First-principles data

InPd<sub>2</sub>Sr<sub>2</sub> (C2/c, No. 15) was studied in PBE, where its electronic DOS in a window of about ±0.4 eV centered on the Fermi energy equals 0.490 states/eV per atom. A (001)-cut slab of Al<sub>2</sub>Co (ca. 8 Å thick) was studied in r2SCAN (remark: doubtful), where its electron work function equals 3.24 eV. A neutral Ti vacancy (V<sub>Ti</sub>) in cubic strontium titanium oxide (Pm-3m, No. 221) (simulation box of 35 atoms) was studied in PBEsol (remark: doubtful), where its M<sub>tot</sub> per cell equals 3.998 μB. Cd substituting for Mg (Cd<sub>Mg</sub>) in Lu<sub>2</sub>MgS<sub>4</sub> (I4<sub>1</sub>/amd, No. 141) (site fraction 1/4) was studied in PBEsol, where its calculated largest spacing between adjacent energy levels near the Fermi level equals 1.610 eV and its calculated highest occupied to lowest unoccupied eigenvalue gap equals 1.610 eV. the (010) AlInO<sub>3</sub> surface (Cc, No. 9) (12.1-Å-thick slab) was studied in PBE, where its calculated bandgap equals 2.16 eV. Within PBEsol, NbTaTiC<sub>3</sub> (I4mm, No. 107) (remark: doubtful: it includes the strain energy of another functional's geometry) is found to have an enthalpy of formation of -0.78 eV/atom. A sheet of 2H-MoTe2 (P63/mmc) (3 layers) was studied in LDA, where its CBM effective mass equals 0.48 m₀. Within MACE-MPA-0 (machine-learned potential), Bi substituting for Pb (Bi<sub>Pb</sub>) in Pb<sub>2</sub>SeTe (R-3m, No. 166) (site fraction 1/14) is found to have a substitutional energy of 0.46 eV. ZrSiC<sub>2</sub> (R3m, No. 160) was studied in PBEsol, where its CBM effective mass equals 0.49 m₀. Within WC, NbTaP<sub>2</sub>O<sub>10</sub> (P4mm, No. 99) (remark: doubtful) is found to have a hole effective mass (harmonic mean over directions) of 1.832 m₀. TiKPBr (R3m, No. 160) was studied in PET-OMat-S (machine-learned potential), where its volume equals 25.0 Å³ per atom. Within PBEsol, Al2In2P2AsSb (Pmm2) is found to have a density ρ of 4.431 g/cm³, a nearest-neighbor distance averaged over all atoms of 2.486 Å, a cell parameter a of 4.181 Å, a b of 8.277 Å, a cell length c of 5.872 Å and an average nearest-neighbor distance around In (CN = 4) of 2.619 Å.